Calculations on Y4Pt3Cu in #25 with DFT-r2SCAN yield an unscreened Drude plasma frequency ħω_p of 4.27 eV, a minimum unscreened plasma energy over polarizations of 2.92 eV, a lowest plasmon energy ħω_pl of 12.21 eV, a localized surface plasmon resonance quality factor −ε1/ε2 at 633 nm of 0.20, a solar absorptivity of the opaque material of 42 % and a luminous transmittance of a 10 nm thick film of 37 %.
Calculations on ScTiAl2 in #123 with DFT-r2SCAN yield an unscreened Drude plasma frequency ħω_p of 3.75 eV, a minimum unscreened plasma energy over polarizations of 2.49 eV, a lowest plasmon energy ħω_pl of 15.35 eV, a solar absorptivity of the opaque material of 44 %, a luminous transmittance of a 10 nm thick film of 25 % and an energy width ΔE of the hyperbolic window of 0.00 eV.
Calculations on Ti5Au2Si2 in #64 with DFT-r2SCAN yield an unscreened Drude plasma frequency ħω_p of 1.95 eV, a minimum unscreened plasma energy over polarizations of 1.33 eV, a lowest plasmon energy ħω_pl of 15.56 eV, a localized surface plasmon resonance quality factor −ε1/ε2 at 633 nm of 0.17, a solar absorptivity of the opaque material of 41 % and a luminous transmittance of a 10 nm thick film of 27 %.
Calculations on Mg6Rh2Pd in P-3m1 with DFT-r2SCAN yield an unscreened Drude plasma frequency ħω_p of 4.95 eV, a minimum unscreened plasma energy over polarizations of 4.33 eV, a lowest plasmon energy ħω_pl of 13.38 eV, a localized surface plasmon resonance quality factor −ε1/ε2 at 633 nm of 0.60, a solar absorptivity of the opaque material of 36 % and a luminous transmittance of a 10 nm thick film of 36 %.